Within r2SCAN+rVV10, a Ti atom (bonded to 4 I, and to 4 Ir of the surface) of intact adsorbed TiI4 on bare Ir(111) (coverage 0.98 per nm²) (remark: partly dissociated, with a bond stretched by over 18%; at best metastable, as a reacted form is lower) is found to have a min. Ti-I bond distance of 2.75 Å, a longest Ti-I bond distance of 3.20 Å, a shortest Ti(adsorbate)–Ir(surface) bond length of 2.30 Å, a longest Ti–Ir(surf) bond length of 3.13 Å and a height relative to the topmost heavy atom of the surface before adsorption of 2.0 Å.